First-principles data

LAK gives the point defect Al_Si (6-fold site) in silicon nitride (space group I41/amd) (1 in every 12 substituted) (remark: doubtful: the moment doesn't fit the electron count, so bands are partly filled on this k-mesh) a net magnetic moment of the simulation cell (spin only) of 0.592 Bohr magnetons and a highest spin moment of any atom of 0.077 Bohr magnetons.

GGA-PBE gives a neutral Al vacancy (site 1 of 3) in GaAl3O6 (space group R3) (40-atom cell) a net magnetic moment of the simulation cell (spin only) of 3 Bohr magnetons and a highest spin moment of any atom of 0.460 Bohr magnetons.

GGA-PBEsol gives a neutral N interstitial in Ga2NAs (space group P-4m2) (32-atom cell) (remark: doubtful: the moment doesn't fit the electron count, so bands are partly filled on this k-mesh) a net magnetic moment of the simulation cell (spin only) of 0.848 Bohr magnetons and a highest spin moment of any atom of 0.204 Bohr magnetons.

r²SCAN predicts that the point defect V_Al[0] (site 3 of 3) in GaAl3Sb2As2 (space group Pm) (cell size N_atoms = 32) (remark: doubtful: the moment doesn't fit the electron count, so bands are partly filled on this k-mesh) has a net magnetic moment of the simulation cell (spin only) of 1.593 Bohr magnetons and a highest spin moment of any atom of 0.241 Bohr magnetons.

GGA-PBEsol predicts that a neutral O interstitial in MgHgSeTe (space group P3m1) (36-atom cell) (remark: doubtful) has a net magnetic moment of the simulation cell (spin only) of 0.246 Bohr magnetons and a highest spin moment of any atom of 0.080 Bohr magnetons.

r²SCAN gives the point defect N_O (4-fold site) in Ba2SrSn3O9 (space group P-3m1) (1 in every 18 substituted) a net magnetic moment of the simulation cell (spin only) of 1 Bohr magnetons and a highest spin moment of any atom of 0.582 Bohr magnetons.

r²SCAN gives Si substituting for P (8-fold site) in Sr3P4 (space group Cc) (1 in 16) a net magnetic moment of the simulation cell (spin only) of 0.998 Bohr magnetons and a highest spin moment of any atom of 0.121 Bohr magnetons.

LAK gives the point defect Hg_Na in ordered Na0.25Li0.75H (space group Pm-3m) (1 in every 8 substituted) a net magnetic moment of the simulation cell (spin only) of 1 Bohr magnetons and a highest spin moment of any atom of 0.346 Bohr magnetons.

GGA-PBE gives N substituting for O (next to 2 Si) in TiSi2O6 (space group C222) (16.7% N) a net magnetic moment of the simulation cell (spin only) of 1 Bohr magnetons and a highest spin moment of any atom of 0.279 Bohr magnetons.

optB88-vdW gives the point defect Sb_Si (site 5 of 5) in ordered Ge0.5Si2.5N4 (space group Pm) (doped with 20% antimony) (remark: doubtful: the moment doesn't fit the electron count, so bands are partly filled on this k-mesh) a net magnetic moment of the simulation cell (spin only) of 0.891 Bohr magnetons and a highest spin moment of any atom of 0.280 Bohr magnetons.

PBE+D3 predicts that a neutral Zn vacancy in wurtzite ZnO (space group P63mc) (36-atom cell) (remark: doubtful: the moment doesn't fit the electron count, so bands are partly filled on this k-mesh) has a net magnetic moment of the simulation cell (spin only) of 1.856 Bohr magnetons and a highest spin moment of any atom of 0.266 Bohr magnetons.

GGA-PBEsol predicts that Pb substituting for Na (site 1 of 2) in Na2H6SeSO10 (space group P1) (1 in 4) has a net magnetic moment of the simulation cell (spin only) of 1 Bohr magnetons and a highest spin moment of any atom of 0.216 Bohr magnetons.

GGA-PBEsol gives the point defect Sn_As in loellingite iron diarsenide (1 in every 16 substituted) (remark: doubtful) a net magnetic moment of the simulation cell (spin only) of 0.142 Bohr magnetons and a highest spin moment of any atom of 0.055 Bohr magnetons.

PBE+D3(BJ) gives the point defect V_Se[0] (site 1 of 2) in Hf3S4Se2 (space group P3m1) (cell size N_atoms = 36) (remark: doubtful: the moment doesn't fit the electron count, so bands are partly filled on this k-mesh) a net magnetic moment of the simulation cell (spin only) of 1.698 Bohr magnetons and a highest spin moment of any atom of 0.203 Bohr magnetons.

LDA predicts that the point defect Te_Mn[0] in MnBi2Te4 (space group R-3m) (cell size N_atoms = 28) (remark: doubtful: the moment doesn't fit the electron count, so bands are partly filled on this k-mesh) has a net magnetic moment of the simulation cell (spin only) of 14.63 Bohr magnetons and a highest spin moment of any atom of 4.494 Bohr magnetons.

GGA-PBEsol gives a neutral H interstitial in Li3Sb (space group Fm-3m) (32-atom cell) (remark: doubtful) a net magnetic moment of the simulation cell (spin only) of 0.093 Bohr magnetons and a highest spin moment of any atom of 0.012 Bohr magnetons.